With MACE-MPA-0 (machine-learned potential), we obtain for the (001) surface of Hf2Co3Si4 [P21/c] (7.2 Å film) a surface energy per unit area of 2.3 J/m². Calculations on ordered TaPtSi0.5Ge0.5 [Pmn21] with LAK (remark: doubtful: it includes the strain energy of another functional's geometry) yield a mixing energy relative to TaPtSi and TaPtGe in the Pnma structure of 5.112 meV atom⁻¹. Calculations on Ca4Cl4O3S [C2] with r²SCAN+D3(BJ) yield an average electron effective mass of 1.01 m_0. Calculations on a substitutional Ga impurity at the Pb site (GaPb) (site 2 of 7) in Pb7S3Se3Te [P1] (on 1 of 14 sublattice sites) with HSE06 yield a calculated widest DOS gap near the Fermi level E_F of 1.008 eV and a calculated energy of the lowest unoccupied state relative to the highest occupied state of 0.000 eV. With r²SCAN+D3(BJ), we obtain for a 2D form of ordered W0.5Mo0.5S2 [Cmm2] (1 monolayer) a mean NN distance of 2.401 angstrom, a thickness d from the bottommost to the topmost atom of 3.117 angstrom, an a-axis lattice constant of 3.172 angstrom and a unit-cell parameter b of 5.495 angstrom. With HSE06, we obtain for ordered In0.75Al0.25As [Fmm2] an average electron effective mass of 0.05 m_0. Calculations on Y2Co2Zn [P4/mbm] with HSE06 (remark: doubtful: it relaxed to a cell whose proportions differ from the given one's by over 8%) yield an electronic DOS in a window of about ±0.4 eV centered on the Fermi energy of 0.539 states/eV per atom. Calculations on NbRh [P21/m] with GGA-PBEsol yield a formation energy of -0.4 eV atom⁻¹. With GGA-PBEsol, we obtain for the (100) surface plane of ClCuI [P-1] (slab thickness = 12.0 Å) a surface energy per unit area of 0.2 J/m². Calculations on CaAuBi2 [I4/mmm] with HSE06 (remark: doubtful: it includes the strain energy of another functional's geometry) yield a formation energy of -0.5 eV atom⁻¹. Calculations on neutral antisite Sc on the Pt sublattice (ScPt) in HfPtSc [Pnma] (calculated in a cell of 24 atoms) with r²SCAN yield an average nearest-neighbor outward relaxation at the defect site of 0.076 angstrom and a max. displacement of host atoms of 0.265 angstrom. With MS-B86bl, we obtain for the (11-20) surface plane of NSc2Sn [P63/mmc] (slab thickness = 8.2 Å) a WF of 3.0 eV. Calculations on Cl substituting for O in Sc2AsO [R-3m] (25% Cl) with r²SCAN-L yield an electronic DOS in a window of about ±0.4 eV centered on the Fermi energy of 0.411 states/eV per atom. With HSE12s+SOC, we obtain for the (110) surface of NbW3 [Fm-3m] (4.5 Å film) (remark: doubtful: it includes the strain energy of another functional's geometry) a surface energy per unit area of 3.4 J/m². Calculations on the neutral Te vacancy (VTe) (site 2 of 2) in ordered Cd0.5Hg0.5Se0.25Te0.75 [Pmm2] (calculated in a cell of 32 atoms) with r²SCAN0 yield a calculated widest DOS gap near the Fermi level E_F of 2.160 eV and a calculated energy of the lowest unoccupied state relative to the highest occupied state of 2.160 eV. With HSE06, we obtain for a neutral P self-interstitial (P_i) in ordered Ga0.5Al0.5P0.625As0.375 [Pmm2] (32-atom cell, chemical potentials of the pure elements) (remark: doubtful: it includes the strain energy of another functional's geometry) an E_form of 3.6 eV. Calculations on Mn8Ta3Ti [P3m1] with GGA-PBEsol yield an electronic DOS in a window of about ±0.4 eV centered on the Fermi energy of 1.397 states/eV per atom, a spin polarization ratio near the Fermi energy of 0.31 % and a highest spin moment of any atom of 0.161 μB. With r²SCAN, we obtain for C2Ge2Nb3Ti [P3m1] an a-axis lattice constant of 3.200 angstrom, a length of lattice vector c of 12.71 angstrom, a theoretical density of 7.303 g cm⁻³, a mean NN distance of 2.316 angstrom and a smallest interatomic separation of 2.153 angstrom. Calculations on H2Rb2Te [C2/c] with r²SCAN+D3(BJ)-ATM+SOC (remark: doubtful: it includes the strain energy of another functional's geometry) yield a formation energy of -0.7 eV atom⁻¹. Calculations on Al2Au8Zn [P-1] with SevenNet-0 (machine-learned potential) yield a volume per atom of 18 Å^3/atom. Calculations on Cr2Pt8V [Immm] with HSE06 yield a calculated band gap of 0.0 eV. With r²SCAN+rVV10, we obtain for a neutral H vacancy in BaMgBiH [P3m1] (32-atom cell) a calculated widest DOS gap near the Fermi level E_F of 0.920 eV and a calculated energy of the lowest unoccupied state relative to the highest occupied state of 0.614 eV. With LDA, we obtain for the (10-10) surface plane of AgScSe2 [P-3m1] (slab thickness = 10.0 Å) an E_vac − E_VBM of 5.6 eV. Calculations on the neutral Al vacancy (VAl) (site 2 of 2) in Al3Cu2HfNiSc2 [Cm] (calculated in a cell of 27 atoms) with r²SCAN yield an average nearest-neighbor outward relaxation at the defect site of -0.029 angstrom and a max. displacement of host atoms of 0.321 angstrom.